When Cu3TeS3Br (R3m) is calculated with HSE06, the calculated bandgap is 1.9 eV.